First-principles data

## adsorption system of GeF4 on hydroxylated Al2O3(0001) (α phase), 15.3 bridging OH nm^-2, adsorbed without dissociation, 0.73/nm²
r²SCAN+rVV10 results
deformation energy of the surface: 1.02 eV
energy cost of distorting the adsorbate from its free geometry to its adsorbed geometry: 2.57 eV
E_int between the deformed adsorbate and surface: -5.07 eV
E_c^nl contribution to E_ads: -0.31 eV
change in zero-point energy upon adsorption: 0.03 eV
highest adsorbate harmonic frequency: 709 cm^-1